formula; symmetry; case; functional; remark; principal ⁵⁷Fe hyperfine value (smallest in size) [MHz]; principal ⁵⁷Fe hyperfine value (middle in size) [MHz]; principal ⁵⁷Fe hyperfine value (largest in size) [MHz]; core-polarization part of the isotropic ⁵⁷Fe hyperfine coupling [MHz]
4H-silicon carbide; -; Fe_Si, 4H polytype, charge -2, spin 2, on the hexagonal site of Si, about Cs symmetry, nucleus: Fe with 4 C at 2.04 to 2.05 Å, part of the defect and with the most spin; HSE06 hybrid DFT; "transition-metal guests' couplings missed their lab check; sensitive to the k-mesh; the orbital term is left out, and may be large"; 0.72; -15.5; -15.5; -27.3
gallium nitride (GaN); -; Fe_Ga-V_Ga pair, charge -3, spin 5/2, about C1 symmetry, nucleus: Fe with 4 N at 1.83 to 2.03 Å, part of the defect and with the most spin; HSE06 hybrid DFT; "transition-metal guests' couplings missed their lab check; the orbital term is left out, and may be large"; -11.6; -13.0; -13.6; -26.7
β-silicon nitride; P6_3/m; Fe_Si, charge +1, spin 5/2, about Cs symmetry, nucleus: Fe with 4 N at 1.84 to 2.00 Å, part of the defect and with the most spin; HSE06 hybrid DFT; "transition-metal guests' couplings missed their lab check; a state with opposed spins is lower; not HSE06's ground state; the orbital term is left out, and may be large"; -8.87; -9.72; -14.0; -25.1
rutile tin dioxide; -; Fe_Sn, charge 0, spin 2, about D2h symmetry, nucleus: Fe with 6 O at 1.91 to 2.06 Å, part of the defect and with the most spin; HSE06 hybrid DFT; "transition-metal guests' couplings missed their lab check; the orbital term is left out, and may be large"; -11.9; -20.0; -20.1; -32.7